DFT results

At the r2SCAN + SOC level, YCuW2O8 [P-1] (remark: The undoped crystal's own electrons and holes change the coefficient by 10 μV/K or more up to 10¹⁸ per cm³ at 900 K, and the second set's often at heavier doping and lower temperature too. Those values hang on the gap, and on giving electrons and holes the same relaxation time. r2SCAN usually makes a gap too narrow. HSE06 gives these bands a gap of 2.35 eV) shows a 600 K intrinsic carrier concentration of 1.9e+15 cm^-3 and a 900 K intrinsic carrier concentration of 2.5e+17 cm^-3.

At the HSE06 + SOC level, Sr2MgSb2 [Cmc2_1, no. 36] shows a 600 K intrinsic carrier concentration of 3.5e+14 cm^-3 and a 900 K intrinsic carrier concentration of 3.1e+16 cm^-3.

According to r2SCAN + SOC, CaRh2Ge2 [I4/mmm, no. 139] (remark: The undoped crystal's own electrons and holes change the coefficient by 10 μV/K or more up to 10²¹ per cm³ at 300 K, up to 10²¹ at 600 K and up to 10²¹ at 900 K, and the second set's often at heavier doping and lower temperature too. Those values hang on the overlap, and on giving electrons and holes the same relaxation time. HSE06 gives these bands no gap) has a 300 K intrinsic carrier concentration of 5.1e+21 cm^-3, a 600 K intrinsic carrier concentration of 5.2e+21 cm^-3 and a 900 K intrinsic carrier concentration of 5.2e+21 cm^-3.

At the HSE06 + SOC level, LaP2 [Cc, no. 9] shows a 600 K intrinsic carrier concentration of 2.8e+15 cm^-3 and a 900 K intrinsic carrier concentration of 2e+17 cm^-3.

According to r2SCAN + SOC, NdZnSbO [P4/nmm, no. 129] (remark: The undoped crystal's own electrons and holes change the coefficient by 10 μV/K or more up to 10¹⁸ per cm³ at 300 K, up to 10¹⁹ at 600 K and up to 10²⁰ at 900 K, and the second set's often at heavier doping and lower temperature too. Those values, of which some even have their sign reversed, hang on the gap, and on giving electrons and holes the same relaxation time. r2SCAN usually makes a gap too narrow. In the DFT code and without spin-orbit coupling, HSE06 gives these bands a gap of 0.83 eV) has a 300 K intrinsic carrier concentration of 7.2e+16 cm^-3, a 600 K intrinsic carrier concentration of 2.3e+18 cm^-3 and a 900 K intrinsic carrier concentration of 1.1e+19 cm^-3.

At the r2SCAN + SOC level, RhSbS4 [C2/m, no. 12] (remark: The undoped crystal's own electrons and holes change the coefficient by 10 μV/K or more up to 10¹⁸ per cm³ at 900 K, and the second set's often at heavier doping and lower temperature too. Those values hang on the gap, and on giving electrons and holes the same relaxation time. r2SCAN usually makes a gap too narrow. HSE06 gives these bands a gap of 1.69 eV) shows a 600 K intrinsic carrier concentration of 2.1e+15 cm^-3 and a 900 K intrinsic carrier concentration of 2.6e+17 cm^-3.

At the r2SCAN + SOC level, AlGeTe3 [P-31m] (remark: The undoped crystal's own electrons and holes change the coefficient by 10 μV/K or more up to 10¹⁸ per cm³ at 900 K, and the second set's often at heavier doping and lower temperature too. Those values hang on the gap, and on giving electrons and holes the same relaxation time. r2SCAN usually makes a gap too narrow. HSE06 gives these bands a gap of 1.39 eV) shows a 600 K intrinsic carrier concentration of 1.1e+15 cm^-3 and a 900 K intrinsic carrier concentration of 1.3e+17 cm^-3.

At the HSE06 + SOC level, CaCuScSeS2 [Cmcm, no. 63] shows a 900 K intrinsic carrier concentration of 4.1e+15 cm^-3.

At the HSE06 + SOC level, ordered Cd0.8Zn0.2Te [R3m, no. 160] shows a 900 K intrinsic carrier concentration of 5.1e+15 cm^-3.

At the r2SCAN + SOC level, SrCuScSe2S [Cmcm, no. 63] (remark: The undoped crystal's own electrons and holes change the coefficient by 10 μV/K or more up to 10¹⁸ per cm³ at 900 K, and the second set's often at heavier doping and lower temperature too. Those values hang on the gap, and on giving electrons and holes the same relaxation time. r2SCAN usually makes a gap too narrow. HSE06 gives these bands a gap of 1.57 eV) shows a 600 K intrinsic carrier concentration of 5.3e+15 cm^-3 and a 900 K intrinsic carrier concentration of 2.5e+17 cm^-3.

At the r2SCAN + SOC level, Mg6Ge2Si [Immm, no. 71] (remark: The undoped crystal's own electrons and holes change the coefficient by 10 μV/K or more up to 10¹⁹ per cm³ at 600 K and up to 10²⁰ at 900 K, and the second set's often at heavier doping and lower temperature too. Those values, of which some even have their sign reversed, hang on the gap, and on giving electrons and holes the same relaxation time. r2SCAN usually makes a gap too narrow. HSE06 gives these bands a gap of 0.47 eV) shows a 300 K intrinsic carrier concentration of 8.4e+15 cm^-3, a 600 K intrinsic carrier concentration of 1.3e+18 cm^-3 and a 900 K intrinsic carrier concentration of 9.1e+18 cm^-3.

At the r2SCAN + SOC level, GeP3 [R-3m] (remark: The undoped crystal's own electrons and holes change the coefficient by 10 μV/K or more up to 10²¹ per cm³ at 300 K, up to 10²¹ at 600 K and up to 10²¹ at 900 K, and the second set's often at heavier doping and lower temperature too. Those values hang on the overlap, and on giving electrons and holes the same relaxation time. r2SCAN can close a real gap. HSE06 gives these bands no gap) shows a 300 K intrinsic carrier concentration of 3.4e+21 cm^-3, a 600 K intrinsic carrier concentration of 3.4e+21 cm^-3 and a 900 K intrinsic carrier concentration of 3.4e+21 cm^-3.

At the HSE06 + SOC level, RbInTe2 [I4/mcm, no. 140] shows a 900 K intrinsic carrier concentration of 2.9e+15 cm^-3.

At the r2SCAN + SOC level, KYTe2 [R-3m, no. 166] shows a 900 K intrinsic carrier concentration of 2.1e+16 cm^-3.

At the HSE06 + SOC level, BaAg2TiSe3S [P1] shows a 900 K intrinsic carrier concentration of 3.3e+16 cm^-3.

At the r2SCAN + SOC level, rock-salt CdS [Fm-3m, no. 225] (remark: The undoped crystal's own electrons and holes change the coefficient by 10 μV/K or more up to 10¹⁸ per cm³ at 600 K and up to 10¹⁹ at 900 K, and the second set's often at heavier doping and lower temperature too. Those values, of which some even have their sign reversed, hang on the gap, and on giving electrons and holes the same relaxation time. r2SCAN usually makes a gap too narrow. HSE06 gives these bands a gap of 1.23 eV) shows a 600 K intrinsic carrier concentration of 1.5e+17 cm^-3 and a 900 K intrinsic carrier concentration of 2.8e+18 cm^-3.

According to r2SCAN + SOC, Ca2Sc2Si2O [I4/mmm] (remark: The undoped crystal's own electrons and holes change the coefficient by 10 μV/K or more up to 10²⁰ per cm³ at 300 K, up to 10²⁰ at 600 K and up to 10²¹ at 900 K, and the second set's often at heavier doping and lower temperature too. Those values, of which some even have their sign reversed, hang on the overlap, and on giving electrons and holes the same relaxation time. r2SCAN can close a real gap) has a 300 K intrinsic carrier concentration of 1.7e+20 cm^-3, a 600 K intrinsic carrier concentration of 2.2e+20 cm^-3 and a 900 K intrinsic carrier concentration of 2.9e+20 cm^-3.

According to r2SCAN + SOC, Ag2Ti4O9 [C2/m, no. 12] has a 900 K intrinsic carrier concentration of 4.6e+15 cm^-3.

At the HSE06 + SOC level, Sr2CaAs2 [Ibam, no. 72] shows a 900 K intrinsic carrier concentration of 1.8e+15 cm^-3.

According to HSE06 + SOC, La3TiP5 [P6_3/mcm, no. 193] has a 300 K intrinsic carrier concentration of 1.8e+21 cm^-3, a 600 K intrinsic carrier concentration of 1.8e+21 cm^-3 and a 900 K intrinsic carrier concentration of 1.9e+21 cm^-3.

At the r2SCAN + SOC level, BiAsSe3 [R3m] (remark: The undoped crystal's own electrons and holes change the coefficient by 10 μV/K or more up to 10¹⁹ per cm³ at 600 K and up to 10²⁰ at 900 K, and the second set's often at heavier doping and lower temperature too. Those values, of which some even have their sign reversed, hang on the gap, and on giving electrons and holes the same relaxation time. r2SCAN usually makes a gap too narrow. HSE06 gives these bands a gap of 0.46 eV) shows a 300 K intrinsic carrier concentration of 1.5e+16 cm^-3, a 600 K intrinsic carrier concentration of 1.3e+18 cm^-3 and a 900 K intrinsic carrier concentration of 8.6e+18 cm^-3.

According to r2SCAN + SOC, CaSn4Te5 [I4/mmm, no. 139] (remark: The undoped crystal's own electrons and holes change the coefficient by 10 μV/K or more up to 10¹⁹ per cm³ at 600 K and up to 10¹⁹ at 900 K, and the second set's often at heavier doping and lower temperature too. Those values hang on the gap, and on giving electrons and holes the same relaxation time. r2SCAN usually makes a gap too narrow. HSE06 gives these bands a gap of 0.32 eV) has a 300 K intrinsic carrier concentration of 6.9e+16 cm^-3, a 600 K intrinsic carrier concentration of 2e+18 cm^-3 and a 900 K intrinsic carrier concentration of 1.1e+19 cm^-3.

At the r2SCAN + SOC level, Zr2Pd2InBi [I-42d, no. 122] (remark: The undoped crystal's own electrons and holes change the coefficient by 10 μV/K or more up to 10¹⁹ per cm³ at 600 K and up to 10²⁰ at 900 K, and the second set's often at heavier doping and lower temperature too. Those values, of which some even have their sign reversed, hang on the gap, and on giving electrons and holes the same relaxation time. HSE06 gives these bands a gap of 0.56 eV) shows a 300 K intrinsic carrier concentration of 5.9e+15 cm^-3, a 600 K intrinsic carrier concentration of 1.9e+18 cm^-3 and a 900 K intrinsic carrier concentration of 1.7e+19 cm^-3.

At the r2SCAN + SOC level, η-Ta2N3 (remark: The undoped crystal's own electrons and holes change the coefficient by 10 μV/K or more up to 10²¹ per cm³ at 300 K, up to 10²¹ at 600 K and up to 10²¹ at 900 K, and the second set's often at heavier doping and lower temperature too. Those values hang on the overlap, and on giving electrons and holes the same relaxation time. r2SCAN can close a real gap. HSE06 gives these bands no gap) shows a 300 K intrinsic carrier concentration of 6.3e+21 cm^-3, a 600 K intrinsic carrier concentration of 6.3e+21 cm^-3 and a 900 K intrinsic carrier concentration of 6.2e+21 cm^-3.